First-principles data

* O3 Pb1 Ru1 in P2_1/m, #11, P = 4 GPa: r²SCANh calculated band gap 0.95 eV